monoclinic LaYO3 (C2/m) was studied in DFT-LDA, where its atomic volume equals 14.1 A^3/atom.

the (010) monoclinic Ga3Al2AsSb4 surface (Cm) (slab thickness = 8.6 Å) was studied in GGA-PBEsol, where its IP equals 4.75 eV.